Calculated properties

When neutral Ba on the Ga site in Al4Ba2GaSi3 (space group No. 115) (40-atom supercell) is calculated with r2SCAN+SOC, the average DOS within approximately ±0.4 eV of the Fermi level is 0.411 states/eV per atom.
We ran HSE on an Au-for-Mo substitution (11-fold site) in Al8Mo3 (space group No. 12) (doped with 16.7% gold) and found that its average DOS within approximately ±0.4 eV of the Fermi level is 0.188 states/eV per atom.
When FeIn7Se8 (space group No. 6) (intermediate pair configuration) is calculated with r2SCAN+rVV10, the net spin magnetisation per cell is 8 Bohr magnetons and the maximum local spin moment is 3.463 Bohr magnetons.
We ran MS-B86bl on Au8CuSn2 (space group No. 71) and found that its average DOS within approximately ±0.4 eV of the Fermi level is 0.314 states/eV per atom.